Simulation summary

Calculations on magnesium zinc oxide (MgZnO2) in P-6m2, hexagonal with HSE06@PBE yield a calculated band gap of 3.01 eV. In experiments on Mg0.5Zn0.5O (alloy), the band gap is 4.5 eV (film, metastable solid solution).
With HSE06@PBE, we obtain for tantalum oxide (Ta2O5) in Cmmm, orthorhombic (-1.5% isotropic strain within the (001) plane) a calculated band gap of 3.96 eV. As measured, Ta2O5 (phase not stated) has a band gap of 4.0 eV (n-type).